Computed values

According to HSE06@PBE, SnZrO3 (Pm-3m) has a computed minimum direct band gap of 2.715 eV.
According to DFT (PBE), YGa2N3 (P3m1) (remark: without LO-TO splitting) has an ω_max(Γ) of 675 cm^-1.
At the r2SCAN meta-GGA level, Ag (Fm-3m) shows a mean density of states in a window of roughly ±0.2 eV centred on EF of 0.258 states/eV per atom, a mean Fermi speed of 14.70 10⁵ m/s, a Hill shear modulus of 28.92 GPa, a VRH-averaged elastic modulus E of 79.35 GPa, an elastic stiffness constant C11 of 123.5 GPa and an elastic stiffness constant C12 of 92.98 GPa. Experiment gives it a shear modulus of 29 GPa (polycrystal, cast block, average over directions, torsion), a Young's modulus of 78 GPa, a C11 of 122 GPa (fcc) and a C12 of 90.7 GPa (fcc, single crystal, 298 K, adiabatic).
According to PBE+D3(BJ), ScSbSTe2 (R3m) has a volume of 26 A^3/atom.
At the SCAN level, Si5C3Ge2 (P3m1) shows a mean density of states in a window of roughly ±0.2 eV centred on EF of 0.201 states/eV per atom.
At the r2SCAN+SOC level, ThCu2Sn2 (P4/nmm) (+2% (001) biaxial strain, out-of-plane dimension fixed) (remark: doubtful) shows a mean density of states in a window of roughly ±0.2 eV centred on EF of 0.301 states/eV per atom.
At the DFT (PBEsol) level, Fe2PtNi (Pmmm) (biaxially strained by +1.6% in the (010) plane) shows a longest Pt–neighbour distance in the first coordination sphere of 2.651 Å and a relative change in the (010) interplanar spacing of -1.771 %.
According to DFT (PBE), Cs2BaGeI6 (P4/mmm) (at p = 1.5 GPa) has a computed minimum direct band gap of 1.328 eV.